Computed values

At the r²SCAN+rVV10 level, I$_\text{P}$ in zinc blende indium(III) phosphide shows a distance from the I atom to its nearest neighbour, In (charge +2) of 2.97 Å and a displacement of the I atom from the lattice site (charge +2) of 0.03 Å.